Computed values

According to r²SCAN, the (1 1 4) tetragonal Fe9ZnGe2 surface (I4/mmm, tetragonal) has a surface energy of 1.91 J/m². At the r²SCAN level, the (0 0 1) orthorhombic AcHf2N3 surface (Immm, orthorhombic) shows a surface energy of 1.21 J/m².